Simulation summary

rev-vdW-DF2 run on interstitial P in the subsurface of Si/Ti-terminated Ti5Si3(0001), areal phosphorus concentration 2.1 nm⁻², lowest-energy configuration with the atom in the first 2.15 Å below the surface finished: height of P above the clean surface's top atoms = -1.19 Å, distance from P to the nearest Ti = 2.33 Å, Bader charge of P = -1.48 e